LaPd2Au2Ag (Imm2) was studied in r2SCAN+SOC, where its DOS near EF (about ±0.4 eV) equals 0.234 states/eV per atom. BaSrCoPdN (Imma) was studied in PBEsol, where its ΔHf equals -0.48 eV per atom.